DFT results

According to r2SCAN meta-GGA, Hf1 O8 Si2 Th1 in I4̄m2 (remark: doubtful) has a ΔE_mix vs. I41/amd ThSiO₄ and I41/amd HfSiO₄ of 67.54 meV per atom.